Calculated properties

Compound	Symmetry	Case	Theory	Remark	Result
In2Al4P3As3	#156	-	LDA	-	hole effective mass m_h* harmonically averaged over directions 0.208 m_0
Ga4AlN4As	#119	pressurized to 5 GPa	PBEsol	without LO-TO splitting	highest Γ-point phonon frequency 676 cm⁻¹
Sr2CdSb2	#36	+0.5% [001] uniaxial strain	revM11	-	theoretical lowest direct band-gap energy E_dir 5.119 eV
Li2CdSnBr6	#146	under biaxial strain of +0.75% in the (10-10) plane	PBEsol	-	elastic strain energy 0.353 meV/atom; average in-plane stress (σ_xx + σ_yy)/2 (tensile > 0) 0.281 GPa